DFT results

r2SCAN shifted to the HSE06 gap gives Ni2In-type SrF2 a n∞ of 1.53, an ion-clamped dielectric constant of 2.35, a refractive index n (λ = 589 nm) of 1.54, a zero-frequency electronic birefringence Δn(0) of 0.031, a birefringence Δn at 589 nm of 0.032 and an Abbe number of 100. Experimentally, SrF2 (Fm-3m) has a refractive index of 1.429 (at 2000 nm). Experimentally, SrF2 (fluorite, Fm-3m) has an electronic permittivity of 2.07.

r2SCAN+U+rVV10 shifted to the HSE06 gap gives rhombohedral CdMn3Br8 (R-3m) a n∞ of 1.96, an ion-clamped dielectric constant of 3.82, a refractive index n (λ = 589 nm) of 2.00, a zero-frequency electronic birefringence Δn(0) of 0.044, a birefringence Δn at 589 nm of 0.049 and an Abbe number of 29.

r2SCAN+rVV10 shifted to the HSE06 gap gives tetragonal C16H16BLiO20 (I-4) a n∞ of 1.54, an ion-clamped dielectric constant of 2.36, a refractive index n (λ = 589 nm) of 1.55, a zero-frequency electronic birefringence Δn(0) of 0.076, a birefringence Δn at 589 nm of 0.082 and an Abbe number of 64.

r2SCAN+rVV10 shifted to the HSE06 gap predicts that triclinic MoOCl4 (P-1) has a n∞ of 2.24, an ion-clamped dielectric constant of 5.03, a refractive index n (λ = 589 nm) of 2.58, a zero-frequency electronic birefringence Δn(0) of 0.386, a birefringence Δn at 589 nm of 0.773 and a direct-transition absorption onset at α = 1 × 10⁴ cm⁻¹ of 2.40 eV.

r2SCAN+U shifted to the HSE06 gap gives rhombohedral HgMn3O7 (R-3) a n∞ of 2.37, an ion-clamped dielectric constant of 5.61, a refractive index n (λ = 589 nm) of 2.51, a zero-frequency electronic birefringence Δn(0) of 0.214, a birefringence Δn at 589 nm of 0.260 and an Abbe number of 12.

r2SCAN+rVV10 shifted to the HSE06 gap predicts that monoclinic FeH3C4PO4 (Cc) has a n∞ of 1.84, an ion-clamped dielectric constant of 3.39, a refractive index n (λ = 589 nm) of 1.89, a zero-frequency electronic birefringence Δn(0) of 0.032, a birefringence Δn at 589 nm of 0.040 and an Abbe number of 25.

r2SCAN+rVV10 shifted to the HSE06 gap gives Na2AgYBr6 (R3) a n∞ of 1.84, an ion-clamped dielectric constant of 3.38, a refractive index n (λ = 589 nm) of 1.88, a zero-frequency electronic birefringence Δn(0) of 0.002, a birefringence Δn at 589 nm of 0.003 and an Abbe number of 28.

r2SCAN+rVV10 shifted to the HSE06 gap predicts that triclinic SrSe4Br6 (P-1) has a n∞ of 2.58, an ion-clamped dielectric constant of 6.64, a refractive index n (λ = 589 nm) of 2.96, a zero-frequency electronic birefringence Δn(0) of 0.328, a birefringence Δn at 589 nm of 0.452 and a direct-transition absorption onset at α = 1 × 10⁴ cm⁻¹ of 2.50 eV.

r2SCAN shifted to the HSE06 gap predicts that ScTaO4 (Pnc2) has a n∞ of 2.10, an ion-clamped dielectric constant of 4.40, a refractive index n (λ = 589 nm) of 2.14, a zero-frequency electronic birefringence Δn(0) of 0.095, a birefringence Δn at 589 nm of 0.102 and an Abbe number of 35.

r2SCAN shifted to the HSE06 gap predicts that Ba2WN3 (P-1) has a n∞ of 2.58, an ion-clamped dielectric constant of 6.66, a refractive index n (λ = 589 nm) of 2.76, a zero-frequency electronic birefringence Δn(0) of 0.222, a birefringence Δn at 589 nm of 0.457 and a direct-transition absorption onset at α = 1 × 10⁴ cm⁻¹ of 1.42 eV.

r2SCAN+rVV10 shifted to the HSE06 gap gives C8H9ClN4O (P-1) a n∞ of 1.81, an ion-clamped dielectric constant of 3.27, a refractive index n (λ = 589 nm) of 1.86, a zero-frequency electronic birefringence Δn(0) of 0.509, a birefringence Δn at 589 nm of 0.583 and an Abbe number of 21.

r2SCAN+rVV10 shifted to the HSE06 gap gives monoclinic Cs2NaBiBr6 (P21/c) a n∞ of 1.92, an ion-clamped dielectric constant of 3.70, a refractive index n (λ = 589 nm) of 2.00, a zero-frequency electronic birefringence Δn(0) of 0.005, a birefringence Δn at 589 nm of 0.006 and an Abbe number of 17.